DFT results

Formula & Space group & System & Theory & Substitution energy E$_{sub}$ [eV] \\
\hline
Bi1 Mg1 & P-6m2 & In on the Bi site, +1% (0001) epitaxial strain, dopant fraction 1/18 & PET-OMat-S (machine-learned potential) & -0.3 \\